Q: What does r2SCAN on r2SCAN+rVV10 geometries give for intact adsorbed HNMe2 on clean Rh(111) (coverage 1.01 × 10¹⁴ cm⁻²)?
A: The work function (WF) of the surface with the adsorbed species is 4.02 eV.

Task: estimate the PBEsol ΔSCF on r2SCAN+rVV10 geometries result for a Cl atom (bonded to Al, and to Al of the surface; one of 2 alike) of intact adsorbed AlCl3 on bare AlN(10-10) (coverage 1.08 per nm²) (remark: not checked against measurements; at best metastable, as a reacted form is lower).
Answer: ΔEB(Cl 2p3/2) relative to Al-bonded Cl in AlCl3 gas -2.13 eV

Q: What does GGA-PBEsol give for the Σ21 (111) twist grain boundary in diamond-cubic C (remark: not checked against measurements)?
A: The EGB is 3.288 J/m^2.

Task: estimate the optB88-vdW//rev-vdW-DF2 result for the reaction 1/2 [IrCl3]2(g) + 3 HCOOH(g) → Ir(s) + 3 CO2(g) + 3/2 H2(g) + 3 HCl(g) (remark: this method missed its lab check, putting depositions too far uphill).
Answer: reaction energy without zero-point or thermal corrections -1.79 eV, Gibbs free energy of reaction at 200 °C and 1 bar partial pressure of each gas -4.62 eV, Gibbs free energy of reaction at 300 °C and 1 bar partial pressure of each gas -5.09 eV and Gibbs free energy of reaction at 400 °C and 1 bar partial pressure of each gas -5.57 eV

Task: estimate the HSE06 on r2SCAN geometries result for a Zn atom (bonded to 4 O; 3.91 Å from the defect) at an O vacancy (charge +2; the missing O was bonded to 2 Ga and 1 Zn; nearest metals Ga at 1.6 Å, Zn at 1.9 Å, Zn at 2.5 Å, Ga at 2.8 Å and Zn at 3.1 Å) in amorphous InGaZnO4 (remark: such values missed their lab check; a learned potential made the glass; includes a lasting rearrangement of the glass).
Answer: ⁶⁷Zn quadrupolar coupling constant C_Q -25.3 MHz

Q: What does PBEsol on rescaled r2SCAN geometries give for O trapped at a vacancy in Al (space group Fm-3m) (vacancies in equilibrium, under 1 bar of O2, if no compound forms) (remark: not checked against measurements; beyond the dilute limit, so only a formal value)?
A: The log10 of the equilibrium concentration of dissolved O in atoms per host atom at 100 °C is 33.6, the log10 of the equilibrium concentration of dissolved O in atoms per host atom at 400 °C is 17.0 and the log10 of the equilibrium concentration of dissolved O in atoms per host atom at 800 °C is 9.3.

Q: What does r2SCAN+rVV10 give for a single He atom on a freestanding 1H-WS2 monolayer with one S vacancy in the top surface (in its physisorption well on the upper side)?
A: The net magnetic moment is 0.00 μ_B.

Task: estimate the ωB97M-V/SMD//B3LYP-D4 with 12 explicit outer waters result for the aqueous-phase ligand substitution [Cu(H2O)6]²⁺ + CO3²⁻ → [Cu(CO3)(H2O)4] + 2 H2O (ligand, in any protonation state: carbonate) (remark: this method missed its lab check; the method's mean absolute error on like measurements is 1.8 log units).
Answer: decadic logarithm of the complexation constant at 25 °C 10.9 and standard Gibbs free energy of reaction at 25 °C -62.4 kJ mol⁻¹

Task: estimate the transition-state theory on r2SCAN+rVV10 result for the reaction WF6 → WF5* + F* at a full inhibitor layer of aniline (bound by aniline + OH* → C6H6N* + H2O; 4.5 per nm²), less one molecule per cell, on amorphous Al2O3 with 7.2 OH per nm² (1.11 nm² cell, gas at 10 Pa) (remark: not checked against measurements; an unconfirmed saddle; one patch of a glass that a learned potential made; the slab has a lower form; with estimated vibrations).
Answer: log10 of the attempt frequency for reaction from the adsorbed state in s⁻¹ at 400 °C 12.9 and log10 k_fwd (k_fwd in s⁻¹, adsorbed reactant) at 400 °C -0.1

Q: What does r2SCAN + a Boltzmann size-effect model give for B2 MgAu ((111)-oriented single crystal, current direction [10-1], completely diffuse boundary scattering at the surfaces) (remark: not checked against measurements; its bulk resistivity comes from a calculation that missed its lab check)?
A: The electrical resistivity as a 5 nm thin film at 295 K is 15.9 micro-ohm cm, the electrical resistivity as a 10 nm thin film at 295 K is 10.8 micro-ohm cm and the electrical resistivity as a 20 nm thin film at 295 K is 8.17 micro-ohm cm.

Task: estimate the GGA-PBEsol result for the Σ19 (32-50) twin boundary in WC-type MoP (remark: not checked against measurements).
Answer: EGB 1.162 J/m^2

Task: estimate the r²SCAN result for interstitial H at the P core of the 90° Shockley partial in InP (space group F-43m) (Burgers vector 1/6⟨112⟩, line along ⟨110⟩, glide plane (111), core structure: glide set, with the double-period reconstruction, one defect per 16.7 Å of line).
Answer: distance between H and its closest neighboring atom at the core, charge -1 1.42 angstrom, Löwdin charge on H at the dislocation core in charge state -1 0.01 e, separation between the most favourable binding site and the centre of the dislocation core in charge state -1 1.5 angstrom and ΔV/V (Voronoi) of its most favorable site in the clean core (q = -1) 0.5 %

Task: estimate the r2SCAN with HSE06 band edges + a polaron self-interaction correction result for Mg substituting for Sc (Mg_Sc) in bixbyite Sc2O3 (at the 24d position, 6 × O at ⟨d⟩ = 2.12 Å, dopant-favourable limit of the growth conditions (Δμ_Mg = -4.85 eV, Δμ_Sc = -8.01 eV, zero = pure element)) (remark: not checked against measurements).
Answer: formation energy at the VBM for charge state 0 1.84 eV

Q: What does GGA-PBEsol give for tetragonal (P42/nmc) Hf0.5Zr0.5O2 with La on 12.5% of the cation sites and W on 6.25% of the cation sites (stress-free, one quasi-random Hf13Zr13La4W2O64 cell) (remark: not checked against measurements; the tetragonal cell is distorted, and is tetragonal only on average)?
A: The calculated bandgap energy (counting any defect levels) is 3.0 eV.

Task: estimate the rev-vdW-DF2//r2SCAN+rVV10 result for the etch step *Hf + *NH2 + HF(g) + H2O(g) → *Hf-F + H2O(g) + NH3(g) (HF turning NH2 into NH3, with H2O as the proton's relay) on aminated m-HfO2(001) (3.8 bridging NH2/nm², 3.8 bridging OH/nm²) (lateral cell area of 1.06 nm²) (remark: not checked against measurements; the surface is metastable, as it has a lower form).
Answer: intrinsic barrier from the adsorbed state 0.09 eV, energy of the transition state relative to the isolated reactants -0.94 eV and activation energy of the reverse reaction, measured from the adsorbed products 1.01 eV

Q: What does PBEsol ΔSCF on r2SCAN+rVV10 geometries give for a Cl atom (bonded to Sn, and to Ni of the surface) of intact adsorbed SnCl4 on pristine NiSi(010) in the Pnma setting with b as the smallest lattice parameter (coverage 0.89 × 10¹⁴ cm⁻²) (remark: its lab check passed, but had no case like this; the thin slab distorts; the surface is metastable, as it has a lower form; partly dissociated, with a bond stretched by over 18%; at best metastable, as a reacted form is lower)?
A: The Cl 2p3/2 XPS peak position on a Fermi-referenced binding-energy scale calibrated with one measured line is 198.58 eV.